Computed values

Within PBEsol, In5As4Sb (#82) is found to have a formation energy from the elements of -0.16 eV atom⁻¹.

Within TPSS, Ti4WZn3 (P4/mmm) is found to have an electronic DOS in a window of about ±0.2 eV centered on the Fermi energy of 0.723 states/eV per atom.